DFT results

| compound | space group | case | theory | remark | result | experiment |
|---|---|---|---|---|---|---|
| TiCdK2O4 | I-4, no. 82 | - | GW (G0W0@r²SCAN) | - | computed band gap E_g 4.66 eV | - |
| NbCu | Pm-3m, no. 221 | on the lattice of CuZr | PBEsol | - | computed band gap E_g 0.00 eV | - |
| potassium metaniobate (KNbO3) | P4mm, no. 99 | - | LDA | doubtful: the cells may differ in a second way, such as a distortion that only some of them made, so their differences needn't come from the stated change | electron effective mass m* 0.37 m0 | - |
| ZrSe | P-62m, no. 189 | - | PBEsol | - | volume per atom 22.0 A^3/atom | - |
| BaFeS2O8 | P-3m1 | - | PBEsol+DMFT | - | maximum dynamically screened moment of a d shell in the paramagnetic state 3.871 Bohr magnetons; largest instantaneous d-shell magnetic moment 3.888 Bohr magnetons | - |
| Ru4Co5 | I4/mmm, no. 139 | - | PBEsol | - | reflectivity at 589 nm 76.21 %; real part of the complex refractive index at 589 nm 2.918; k at 589 nm 5.806; real part of the complex refractive index at 193 nm 0.935; k at 193 nm 2.214 | - |
| Tl2ScInSe4 | P2/m, no. 10 | - | r2SCAN | - | formation enthalpy -1.04 eV per atom | - |
| magnesium metaniobate (MgNb2O6) | P-31m, no. 162 | on the lattice of MgV2O6 | r2SCAN | doubtful | electron effective mass m* 1.43 m0 | - |
| MgBa5 | P-62m, no. 189 | - | PBEsol | - | K_0 9 GPa | - |
| C8H8OS2 | P-1, no. 2 | +1.5% biaxial strain in the (001) plane | r²SCAN+D3(BJ) | - | longest C bond length in the first coordination shell 1.504 angstrom; lattice strain Δd/d_0 of the (001) planes -0.552 % | - |
| germanium carbide (GeC) | P63/mmc, no. 194 | -2.4% uniaxial strain along [0001] | vdW-DF2 | without LO-TO splitting | highest-frequency Γ mode without LO–TO splitting 779 cm⁻¹ | - |
| ZrP2O6H2 | P-3m1, no. 164 | +1.6% biaxial strain in the (0001) plane | r²SCAN+D3(BJ) | - | computed band gap E_g 4.61 eV | - |
| AlIn5P5As | P3m1, no. 156 | - | RS-DDH | - | computed band gap E_g 1.07 eV | - |
| In2NaAgS4 | I-42m, no. 121 | - | PBEsol | - | formation enthalpy -0.63 eV per atom | - |
| NiAs-type scandium monotelluride | P63/mmc, no. 194 | -1% biaxial strain in the (10-10) plane | r2SCAN | - | density of states within about 0.2 eV of the Fermi energy 0.770 states/eV per atom; E(ε) − E(0) 2.105 meV per atom; average in-plane normal stress (+ tensile, − compressive) -1.183 GPa | - |
| Hf2AgCuK2Se6 | Amm2, no. 38 | - | r2SCAN | - | computed band gap E_g 0.72 eV | - |
| IrGe4 | P3121, no. 152 | -1.5% biaxial strain in the (0001) plane | PBEsol | - | computed band gap E_g 0.00 eV | - |
| 4H-carborundum | P63mc, no. 186 | +1.5% shear strain between [1-100] and [11-20] | BLYP | - | computed lowest direct bandgap 3.601 eV | unstrained SiC (cubic, F-43m): smallest direct gap 6.0 eV (300 K) |
| AlGa3PAs3 | Pmm2, no. 25 | -1.5% uniaxial strain along [100] | PBEsol+D3(BJ) | - | volume per atom 21.6 A^3/atom | - |
| cubic perovskite barium zirconium oxide | - | -3% biaxial strain in the (110) plane | GLLB-SC | - | m_h* (harmonic average over directions) 1.558 m0 | - |
| VWO4 | I41md, no. 109 | +3% uniaxial strain along [100] | MACE-MPA-0 (machine-learned potential) | - | E(ε) − E(0) 7.868 meV per atom; uniaxial stress (+ tensile, − compressive) 6.855 GPa | - |
| NaBiS2 | R-3m | started as P-3m1 | PBEsol | - | ρ_calc 5.244 g/cm3; ⟨d_NN⟩ 2.841 angstrom; unit-cell parameter a 4.013 angstrom; c lattice constant 20.16 angstrom; minimum pair distance r_min around Bi sites 2.819 angstrom | - |
| columbium carbide (NbC) | P-6m2, no. 187 | +0.8% uniaxial strain along [0001] | SevenNet-0 (machine-learned potential) | - | E(ε) − E(0) 1.097 meV per atom; uniaxial stress (+ tensile, − compressive) 3.699 GPa | - |
| vanadium digermanide (VGe2) | P6222, no. 180 | - | PBEsol | - | volume per atom 14.2 A^3/atom | - |
| KCsGe2P2 | P3m1, no. 156 | - | r2SCAN | - | formation enthalpy -0.33 eV per atom | - |
| NbHf3C2Si2 | P3m1, no. 156 | +3% uniaxial strain along [1-100] | PET-OMat-S (machine-learned potential) | - | volume per atom 15.4 A^3/atom | - |
| AlZn2Ca4 | R-3m, no. 166 | - | r²SCAN+SOC | - | density of states within about 0.2 eV of the Fermi energy 0.711 states/eV per atom | - |
| N | P63/mmc | at 1.5 GPa | r²SCAN+rVV10 | doubtful | m_h* (harmonic average over directions) 2.626 m0 | - |
| Zn2BaSi | P63/mmc, no. 194 | - | BEEF-vdW | - | volume per atom 24.3 A^3/atom | - |
| COTe | R3m, no. 160 | at 2 GPa | rVV10 | without LO-TO splitting | highest-frequency Γ mode without LO–TO splitting 1861 cm⁻¹ | - |
| RhCo5Mo2 | Amm2, no. 38 | +1% biaxial strain in the (010) plane | PBEsol | - | net spin moment 0.22 μB per atom | - |
| WCrPd6 | Pmm2 | on the lattice of WCrNi6 | PBEsol | - | net spin moment 0.00 μB per atom | - |